Simulation summary

Within AM05, NaIn3 [Pm-3m] is found to have a bulk elastic modulus of 31 GPa. CrMnB8 [P2/m] was studied in PET-OMat-S (machine-learned potential), where its bulk elastic modulus equals 261 GPa. Ga₅InY₂ [I4/mmm, no. 139] (at the lattice parameters of Y₂Al₅In) was studied in MACE-MPA-0 (machine-learned potential), where its bulk elastic modulus equals 66 GPa. Within PET-OMAD-S (machine-learned potential), Ga₅YN₆ [P-3m1, no. 164] is found to have a bulk elastic modulus of 197 GPa. Within DFT-PBEsol, LiCr3O8 [Pnnm] (remark: not the ground state) is found to have a bulk elastic modulus of 50 GPa. Within DFT-PBEsol, Zr₂PbBaO₆ [Pmm2, no. 25] is found to have a bulk elastic modulus of 145 GPa. NiIrCo₆ [P-6m2, no. 187] was studied in PET-OMat-S (machine-learned potential), where its bulk elastic modulus equals 177 GPa. Within MACE-MPA-0 (machine-learned potential), MnCoAs [P4/nmm] is found to have a bulk elastic modulus of 118 GPa.